Simulation summary

r²SCAN predicts that the (111) surface of Pd2AuBi [Fm-3m] (ending in half a plane of Bi over Pd) has a WF of 4.45 eV.